Computed values

[ωB97M-V//ωB97X-D3(BJ)] gaseous Ni(CO)2(NCMe), name: (acetonitrile)dicarbonylnickel (remark: not checked against measurements; the ion may have a lower form): adiabatic electron affinity (EA_a) = 0.17 eV
[ωB97M-V//ωB97X-D3(BJ)] gaseous SnH2(CO), name: carbonyldihydridotin (remark: not checked against measurements): EA (adiabatic, anion made up of loosely associated fragments) = 0.83 eV, anion VDE (anion is a weakly bound complex of fragments) = 1.20 eV
[PBE0-D3(BJ)//ωB97X-D3(BJ)] gaseous P(NH2)(OtBu)2, name: aminobis(tert-butoxy)phosphine (remark: not checked against measurements; the ion is at best metastable): EA (adiabatic, anion made up of loosely associated fragments) = -0.13 eV, anion VDE (anion is a weakly bound complex of fragments) = 2.54 eV
[ωB97M-V//ωB97X-D3(BJ)] gaseous Mo(CO)5(PH3), name: pentacarbonyl(phosphine)molybdenum (remark: not checked against measurements): EA (adiabatic, anion made up of loosely associated fragments) = 0.51 eV, anion VDE (anion is a weakly bound complex of fragments) = 1.92 eV
[CCSD(T)//ωB97X-D3(BJ)] gaseous SnMe3(NHMe), name: trimethyl(methylamido)tin (remark: not checked against measurements; the ion is at best metastable): adiabatic electron affinity (EA_a) = -0.53 eV, E(neutral) − E(anion) at the anion's equilibrium geometry = 0.78 eV
[PBE0-D3(BJ)//ωB97X-D3(BJ)] gaseous Ni(CO), name: carbonylnickel: adiabatic electron affinity (EA_a) = 0.62 eV
[ωB97M-V//ωB97X-D3(BJ)] gaseous MoCl4(py), name: tetrachloro(pyridine)molybdenum (remark: not checked against measurements): adiabatic electron affinity (EA_a) = 2.73 eV
[PBE0-D3(BJ)//ωB97X-D3(BJ)] gaseous Ni(CO)3(NCMe), name: (acetonitrile)tricarbonylnickel (remark: not checked against measurements; the double hybrid and the other functionals disagree; the ion may have a lower form): EA (adiabatic, anion made up of loosely associated fragments) = 1.05 eV
[B2GP-PLYP-D3(BJ)//ωB97X-D3(BJ)] gaseous Mg(EtCp)(NH2), name: amido(ethylcyclopentadienyl)magnesium (remark: not checked against measurements; the ion is at best metastable): adiabatic electron affinity (EA_a) = -0.06 eV, E(neutral) − E(anion) at the anion's equilibrium geometry = 0.53 eV
[CCSD(T)//ωB97X-D3(BJ)] gaseous HfCpBr2, name: dibromo(cyclopentadienyl)hafnium (remark: not checked against measurements; a ground state's spin is unsure): adiabatic electron affinity (EA_a) = 0.94 eV, E(neutral) − E(anion) at the anion's equilibrium geometry = 1.09 eV
[ωB97M-V//ωB97X-D3(BJ)] gaseous Cu(dmae), name: (2-dimethylaminoethoxo)copper (remark: not checked against measurements): adiabatic electron affinity (EA_a) = 0.36 eV
[r2SCAN-D4//ωB97X-D3(BJ)] gaseous Fe(CO)3(NCMe), name: (acetonitrile)tricarbonyliron (remark: not checked against measurements; the ion may have a lower form): adiabatic electron affinity (anion optimises to a rearranged structure) = 2.03 eV